At the RPBE level, Ba7 Bi1 Rh2(110) surface (space group Cmc21) (remark: relaxed again to a volume 11% larger than its try's) shows a RPBE ΔE_ads(*N) of -0.43 eV.

At the RPBE level, Sc4 Si1 Te4(001) surface (space group I4/m) (slab: large) shows a RPBE ΔE_ads(*N) of -0.78 eV.

At the RPBE level, Al1 Ir1 Zr1(210) surface (space group Pnma) shows a RPBE ΔE_ads(*N) of -0.81 eV.

At the RPBE level, the (010) surface of PrNi (space group Cmcm) shows a RPBE ΔE_ads(*N) of -0.64 eV.